Computed values

r2SCAN predicts that H in an interstitial position in 3C-SiC (F4̄3m) (3C polytype, charge +1, Cs symmetry, local vibrational mode: the highest of 2, mainly a stretch of C-H) has a KE(defect H)/KE(mode) of 0.92, a fraction of the mode's kinetic energy on a C atom 1.11 Å from the defect's H atom of 0.08 and a displacement angle θ relative to ⟨111⟩ (defect H) of 12 degrees.

r2SCAN gives a complex of a substitutional N dopant and O in an interstitial position in Si-I (charge 0, C1 symmetry, local vibrational mode: the highest of 4, an asymmetric Si-O-Si stretch) a KE(defect O)/KE(mode) of 0.80, a fraction of the mode's kinetic energy on a Si atom 1.62 Å from the defect's O atom of 0.12, a fraction of the mode's kinetic energy on a Si atom 1.64 Å from the defect's O atom of 0.08 and a displacement angle θ relative to ⟨111⟩ (defect O) of 4 degrees.

r2SCAN predicts that a complex of Ca on the Ga site and Li on the Ga site in alpha-GaN (charge -2, Cs symmetry, local vibrational mode: the highest of 5 found about its light atoms, mainly a stretch of N-Li, in a phonon gap) (remark: the defect has a further local mode, which wasn't calculated; further local modes may be missing) has a mode kinetic energy fraction on N at 2.02 Å from the defect's Li of 0.42, a mode kinetic energy fraction on N at 1.99 Å from the defect Li atom (higher value of 2 such neighbors) of 0.11, a KE(defect Li)/KE(mode) of 0.11, a fraction of the mode's kinetic energy on an N atom 1.99 Å from the defect's Li (smaller fraction of 2 such atoms) of 0.09 and a mode kinetic energy fraction on N at 2.04 Å from the defect's Li of 0.05.

r2SCAN predicts that a complex of F on the O site and H in an interstitial position in theta-Al₂O₃ (charge 0, at a 3-fold site of O, C1 symmetry, local vibrational mode: the 2nd highest of 3) has a KE(defect H)/KE(mode) of 0.97.

r2SCAN gives Zr on Hf's site next to interstitial H in monoclinic HfO2 (P21/c) (charge -1, C1 symmetry, local vibrational mode: the 3rd highest of 3) a KE(defect H)/KE(mode) of 0.79, a mode kinetic energy fraction on O at 2.17 Å from the defect's H of 0.09 and a mode kinetic energy fraction on O at 2.24 Å from the defect's H of 0.07.

r2SCAN predicts that a complex of B on the Si site and Na in an interstitial position in low quartz (SiO₂) (charge 0, C1 symmetry, local vibrational mode: the 3rd highest of 3, in a phonon gap) (remark: may lie within the host's longitudinal optical band) has a KE(defect B)/KE(mode) of 0.65, a mode KE fraction on one nearby Si of 0.10, a mode kinetic energy fraction on O at 1.45 Å from the defect's B of 0.04, a mode kinetic energy fraction on O at 1.50 Å from the defect's B of 0.03, a mode kinetic energy fraction on O at 1.51 Å from the defect's B of 0.02 and a mode kinetic energy fraction on O at 1.43 Å from the defect's B of 0.02.